PBEsol predicts that TiVGe (space group P4/nmm, No. 129) has a direction-averaged ωp of 3.790 eV, a basal-plane Drude plasma energy ħω_p of 4.187 eV, a Drude ħω_p (c-axis component) of 2.835 eV, a ρ × λ (directional average) of 13.59 10⁻¹⁶ Ω m², a basal-plane ρλ of 11.69 10⁻¹⁶ Ω m² and a (ρλ)_c of 20.14 10⁻¹⁶ Ω m².
r2SCAN gives Ti2Ru (space group I4/mmm) (remark: doubtful) a direction-averaged ωp of 4.529 eV.
PBEsol predicts that CuSc₂InN (space group P4/mmm, No. 123) (remark: doubtful) has a direction-averaged ωp of 4.388 eV, a Drude ħω_p (c-axis component) of 4.073 eV and a (ρλ)_c of 14.05 10⁻¹⁶ Ω m².
PBEsol predicts that Sr₃AlIn₂ (space group P4/mmm, No. 123) has a direction-averaged ωp of 5.082 eV, a basal-plane Drude plasma energy ħω_p of 5.136 eV, a Drude ħω_p (c-axis component) of 4.973 eV, a ρ × λ (directional average) of 14.44 10⁻¹⁶ Ω m², a basal-plane ρλ of 14.25 10⁻¹⁶ Ω m² and a (ρλ)_c of 14.84 10⁻¹⁶ Ω m².
r2SCAN predicts that In₂GaAs₂Sb (space group P3̄m1, No. 164) (+2.25% shear strain between [0001] and [1-100]) (remark: doubtful: differences from other cells or methods may come from unequal k-meshes, smearings or other settings) has a direction-averaged ωp of 5.959 eV and a ρ × λ (directional average) of 13.88 10⁻¹⁶ Ω m².
PBEsol predicts that SrIn₂ (space group P4/nmm, No. 129) (remark: doubtful) has a direction-averaged ωp of 3.408 eV, a basal-plane Drude plasma energy ħω_p of 4.061 eV, a Drude ħω_p (c-axis component) of 1.361 eV and a ρ × λ (directional average) of 28.88 10⁻¹⁶ Ω m².
PBEsol predicts that AuCu₄In (space group P3m1, No. 156) has a direction-averaged ωp of 6.904 eV, a basal-plane Drude plasma energy ħω_p of 6.731 eV, a Drude ħω_p (c-axis component) of 7.238 eV, a ρ × λ (directional average) of 10.15 10⁻¹⁶ Ω m², a basal-plane ρλ of 10.04 10⁻¹⁶ Ω m² and a (ρλ)_c of 10.37 10⁻¹⁶ Ω m².
PBEsol predicts that BaAl₂Sn₃ (space group P6/mmm, No. 191) (on the lattice of BaGa2Sn3) has a direction-averaged ωp of 6.736 eV, a basal-plane Drude plasma energy ħω_p of 5.690 eV, a Drude ħω_p (c-axis component) of 8.447 eV, a ρ × λ (directional average) of 11.08 10⁻¹⁶ Ω m², a basal-plane ρλ of 14.56 10⁻¹⁶ Ω m² and a (ρλ)_c of 7.497 10⁻¹⁶ Ω m².
r2SCAN gives BaRh₃Ge₂ (space group P6/mmm, No. 191) a direction-averaged ωp of 4.276 eV, a basal-plane Drude plasma energy ħω_p of 2.614 eV, a Drude ħω_p (c-axis component) of 6.417 eV, a ρ × λ (directional average) of 19.09 10⁻¹⁶ Ω m², a basal-plane ρλ of 39.92 10⁻¹⁶ Ω m² and a (ρλ)_c of 9.339 10⁻¹⁶ Ω m².
PBEsol gives WPt₂ (space group I4/mmm, No. 139) a direction-averaged ωp of 2.435 eV, a basal-plane Drude plasma energy ħω_p of 2.640 eV, a Drude ħω_p (c-axis component) of 1.962 eV, a ρ × λ (directional average) of 31.94 10⁻¹⁶ Ω m², a basal-plane ρλ of 28.91 10⁻¹⁶ Ω m² and a (ρλ)_c of 40.41 10⁻¹⁶ Ω m².
PBEsol predicts that Ru₂Co (space group C2/c, No. 15) (remark: doubtful) has a direction-averaged ωp of 5.034 eV.
PBEsol gives Mg₃ZnN (space group Pm3̄m, No. 221) a direction-averaged ωp of 4.510 eV, a ρ × λ (directional average) of 16.32 10⁻¹⁶ Ω m², a VRH Poisson's ratio of 0.217, a longitudinal wave velocity of the polycrystalline aggregate of 6.619 km s⁻¹, a transverse elastic wave velocity in the polycrystal of 3.978 km s⁻¹ and a Debye temperature from elastic wave velocities of 527.0 K.